* AlGa₃B₄N₈ in P3m1, No. 156, Hg-for-B substitution (site 1 of 4), 6.25% Hg-doped: HSE06 calculated largest energy gap near the Fermi level 3.501 eV, calculated occupied-unoccupied gap 0.000 eV
* Y2Ir3Ga in P63/mmc, neutral Ir vacancy, 36-atom cell, from the pure elements: r2SCAN+D3(BJ)-ATM+SOC (remark: doubtful: it includes the strain energy of another functional's geometry) ΔEf 2.4 eV
* Zr₂Hf₂S₅Te₃ in P1, No. 1, neutral S vacancy (site 2 of 5), 24-atom host supercell, chemical potentials taken from the elemental phases: rev-vdW-DF2 ΔEf 4.1 eV
* (0001) Al₂Ga₂Co₃ surface in R3̄m, No. 166, film 12.8 angstroms in thickness: PBEsol calculated band gap Eg 0.0 eV